{"compound": "wurtzite GaN", "space_group": "P63mc, no. 186", "system": "Ga-site In paired with Ga-site Sc, charge 0, atom: Sc with 4 N at 2.05 to 2.07 Å, part of the defect", "method": "r2SCAN ΔSCF", "remark": "such values missed their lab check, which had only other elements", "Sc 2p core-level binding energy shift relative to substitutional Sc on the Ga site in charge state 0 [eV]": -0.06, "initial-state term of ΔEB(Sc 2p) (reference: Sc on the Ga site, defect charge 0) [eV]": -0.06, "final-state relaxation contribution to the Sc 2p BE shift (reference: Sc on the Ga sublattice at charge 0) [eV]": 0.00}